According to GGA-PBEsol, ordered Hg0.2Zn0.8Se0.6Te0.4 in Imm2, #44 has a frequency of the lowest Γ-point optical mode (negative values denote imaginary frequencies) of 22.71 cm-1, a κ_l,avg (300 K) of 2.531 W m⁻¹ K⁻¹ and an isotropic average of the lattice thermal conductivity tensor at 300 K in the absence of isotopic disorder of 2.581 W m⁻¹ K⁻¹. At the OFR2 level, Zr2Nb2CN3 in P4mm, #99 shows a density of states within about 0.2 eV of the Fermi energy of 0.354 states/eV per atom. According to r²SCAN, L12 CrNi3 (remark: without LO-TO splitting) has a highest Γ-point phonon frequency of 290 cm-1. At the r²SCAN level, ordered Mg0.75Cd0.25Te0.75S0.25 in R3m, #160 shows a maximum zone-centre phonon frequency ω_max of the modelled cell of 296.3 cm-1 and an enthalpy of mixing ΔH_mix from the P-43m end members Mg3CdTe4 and Mg3CdS4 of 31.12 meV per atom. At the rev-vdW-DF2 level, TaNS in R-3m, #166 shows a directionally averaged hole effective mass (harmonic mean) of 2.168 m0. According to GGA-PBEsol, MgYSn2 in I4/mmm, #139 has an electrical resistivity at 300 K of 18.5 μΩ·cm. At the r²SCAN level, AgAu2In in P4/mmm, #123 shows a theoretical density of 13.88 g/cm^3, a mean distance to the closest neighbouring atom of 2.910 angstrom, an average bond length from Ag to its 12 closest atoms of 2.977 angstrom and an average bond length from Au to its 12 closest atoms of 2.977 angstrom. According to HSE, ordered CdS0.75Te0.25 in Pm, #6 has an average bond length from S to its 4 closest atoms of 2.573 angstrom. According to r²SCAN+SOC, Cr3Si-type Mo3Sn (biaxial ε_∥ = +1.6%, (110) plane) has a volume of 16.8 Å³ per atom. According to BEEF-vdW, TaRu2Cu in Fm-3m, #225 has an elastic stiffness coefficient c44 of 117.5 GPa, a ν_H of 0.347, a polycrystalline longitudinal sound velocity of 5.046 km/s, a transverse acoustic velocity v_T in polycrystalline form of 2.441 km/s and a Debye characteristic temperature from elastic data of 334.0 K. According to SevenNet-l3i5 (machine-learned potential), Si9C in R3m, #160 has an elastic stiffness coefficient c44 of 47.56 GPa, a ν_H of 0.287, an empirically estimated Vickers hardness of 7.014 GPa, a polycrystalline longitudinal sound velocity of 8.079 km/s, a transverse acoustic velocity v_T in polycrystalline form of 4.415 km/s and a Debye characteristic temperature from elastic data of 554.8 K. At the HISS level, Ti5Ru in Cmmm, #65 shows a volume of 16.1 Å³ per atom.